Computed values

- Tl2GeO3 (space group Cmc21): hybrid DFT (HSE06) computed electronic band gap 3.32 eV
- AgCdInS3 (space group I-42d, tetragonal), elements: metals: r2SCAN+rVV10 formation energy of the most stable exchange antisite pair 0.27 eV
- Cr8Ru (space group I4/mmm, tetragonal): DFT (PBEsol) ρ_calc 8.30 g/cm^3, formation energy with respect to competing phases 53 meV/atom, density of states at the Fermi energy 0.91 per eV per atom
- Ge5Ti6 (space group Ibam, orthorhombic), (0 0 1) face: DFT-LDA work function φ 3.83 eV
- Cs2ORb4 (space group I4/mmm, tetragonal), (1 0 7) face: DFT (r2SCAN) E_surf 0.09 J/m²
- RbTe3YZn (space group Cmcm, orthorhombic), (1 3 0) face: DFT (r2SCAN) (remark: perhaps lowered by a distortion) E_surf 0.27 J/m²
- ordered SrSe0.25S0.75 (space group C2/m, monoclinic), (3 1 -1) face: r2SCAN+rVV10 E_surf 0.55 J/m²
- Ca2CuGa (space group P21/m, monoclinic): DFT (PBEsol) elastic shear modulus 17 GPa, Young's modulus 44 GPa
- Hg2Cd2ZnTe5 (space group I-4m2): DFT (r2SCAN) V/N 33.9 Å3/atom
- CdN2W (space group P63mc, hexagonal), (10-15) face: r2SCAN+rVV10 E_surf 1.58 J/m²
- In3La2Pt4 (space group C2/m, monoclinic): DFT (r2SCAN) elastic shear modulus 26 GPa, Young's modulus 73 GPa
- O4Rb4Th (space group C2/m, monoclinic), (1 0 -1) face: DFT (r2SCAN) E_surf 0.21 J/m²